Calculated properties

| formula | symmetry | system | method | remark | result |
|---|---|---|---|---|---|
| dissociation of adsorbed AlH(CH$_{3}$)$_{2}$ into adsorbed AlH(CH$_{3}$) and CH$_{3}$ on the Al/Sc-terminated Al$_{3}$Sc(111) surface bearing 2.5 acetylacetonate (acac) per nm² | - | 2.03 nm² cell, acac: acetylacetonate | optB88-vdW//rev-vdW-DF2 | this method puts whole depositions too far uphill | energy change of the surface reaction, each species adsorbed on its own -0.55 eV |
| amorphous As$_{2}$Se$_{3}$ network | - | reaction Se-Se + HF → Se-F + H-Se of one molecule with one Se-Se bond, single 2.35 Å Se–Se bond, a low-TS choice, attacked Se linked to 1 Se and 1 As, leaving Se linked to 1 Se and 1 As at an angle of 92° to the bond | transition-state theory on r²SCAN+rVV10 | not checked against measurements; a learned potential made the glass; other bonds change too; the highest of 2 saddles; the attacked bond doesn't fully break; a higher saddle may lie on the way; no tunnelling or back reaction | log10 of the pre-exponential factor in s⁻¹ at 900 °C, including the zero-point contribution 12.7 |
| F⁻ attack with NH$_{4}$⁺ on the Ge-Ge bond of GeH$_{2}$(OH)-GeH$_{3}$ in aqueous solution (germanium cluster model) | - | with 3 extra water molecules treated explicitly, 1 mol L⁻¹ preassembled etchant, via an associative pathway | ωB97M-V/SMD//B3LYP-D4 | this method missed its lab check; no saddle was found, so a constrained structure stands in for it | free energy of the Ge–F bond-forming transition state TS1 relative to the isolated reactants at 25 °C 46.8 kJ mol⁻¹ |
| uncovered (110) face of tungsten | - | C atom (bonded to H and 2 C, and to W of the surface; C-C 1.44 to 1.45 Å, C-surface W 2.52 Å; one of 2 alike) of intact adsorbed benzaldehyde, adsorbed at a surface density of 0.88 × 10¹⁴ per cm² | PBEsol ΔSCF on r²SCAN+rVV10 geometries | its lab check passed, but had no case like this | E$_{B}$(C 1s) (E$_{F}$ = 0, calibrated to one experimental line) 284.80 eV |
| aqueous oxidation of the Si-Si bond of SiH2-SiH2 in the ring SiH2(SiH2)4 (a cluster model of amorphous silicon) by H2O2 | - | microsolvated by 3 additional H2O, c(etchant) = 1 mol/L, oxidation in multiple steps | r²SCAN-D4/SMD//B3LYP-D4 | this method missed its lab check; in ωB97M-V/SMD it lies below a neighboring minimum, so is no barrier from that side | Gibbs free energy of the first transition state (Si-O bond formation and 2 H transfers) relative to the separated reactants at 25 °C 79.8 kJ mol⁻¹ |
| interstitial Ga near the interface of amorphous Al2O3 on amorphous InGaZn4O7 | - | 4.6 Å into the amorphous Al2O3 from interface 2, bonded to 4 O at charge +3, bonded to 1 O at charge +1 | r²SCAN | one site in one model; includes a wider rearrangement of the stack; the defect moves or rebonds away from this site; not converged with the cell's size; its depth differs with its charge; the same calculation in HSE06 missed its lab check | Hubbard U of the defect level, U_eff, with q = +2 as the middle charge state -2.60 eV |
| uncovered (0001) face of ruthenium | - | C atom (bonded to 3 H and Hf, and to 3 Ru of the surface) of intact adsorbed HfCp2Me2, adsorbed at a surface density of 0.99 × 10¹⁴ per cm² | RPBE ΔSCF on r²SCAN+rVV10 geometries | its lab check passed, but had no case like this; partly dissociated, with a bond stretched by over 18% | E$_{B}$(C 1s) (E$_{F}$ = 0, calibrated to one experimental line) 284.90 eV |
| amorphous form of InGaZnO$_{4}$ | - | In atom (bonded to 5 O; 3.45 Å from the defect) at an O vacancy with one H 2.1 Å away (charge -1; as H on metal; the missing O was bonded to 1 Ga and 2 Zn; the metals nearest to the vacant site are Zn at 1.4 Å, Ga at 1.6 Å, Zn at 2.8 Å, Zn at 3.4 Å and Zn at 3.6 Å) | r²SCAN | such values missed their lab check, which had only other elements; a learned potential made the glass; metals trap two of the electrons, and in HSE06 such forms are almost never as stable as charge +1 | indium-115 quadrupolar coupling C_Q -201 MHz; EFG asymmetry parameter η 0.14 |
| an N vacancy near the interface of amorphous Al2O3 on amorphous Si3N4 | - | 4.1 Å into the amorphous Si3N4 from interface 2, at a site bonded to 2 Si, Fermi level at the VBM of amorphous Si3N4, against N2 molecules | r²SCAN | one site in one model; not checked against measurements | formation energy of the +1 charge state 0.57 eV; formation energy of the 0 charge state 2.62 eV; formation energy of the -1 charge state 5.00 eV |
| α-cristobalite SiO$_{2}$(101) with a single-silanol surface concentration of 4.9 × 10¹⁴ cm⁻² | - | reaction B-O-H* + Sn(NMe2)4 → B-O-Sn(NMe2)3* + HNMe2 (next cycle's ligand exchange; following O-H* + BCl3 → O-BCl2* + HCl and then O-BCl2* + H2O → O-BCl(OH)* + HCl and then O-BCl(OH)* + H2O → O-B(OH)2* + HCl; the grafted B is bonded to one O of the surface), simulation cell of area 1.63 nm² | HSE06-D3(BJ)//r²SCAN+rVV10 | - | E$_{LUMO}$ − E$_{vac}$ of the slab after reaction, with any gaseous byproduct removed -1.38 eV |
| Al$_{7}$BN$_{8}$ | Cm, #8 | point defect $\mathrm{K_{i}}$, ordered phase of the alloy | r²SCAN | a lower state may be missing; the guest may have taken a host atom's site | no. of unpaired e⁻ (charge 0) 1; m$_{loc}$(K), q = 0, PAW-sphere projection 0.00 μB |
| germanium-I | - | point defect $\mathrm{Ni_{Ge}}$, electrically neutral | PBEsol | rough, as its electronic state depends on the k-points; the host's gap nearly or wholly closes in this functional; rough, as an atom is too loosely held to be harmonic; the force constants are rough | Ni–Ge stretching force constant for the 4 nearest Ge neighbors 7.0 eV/Å² |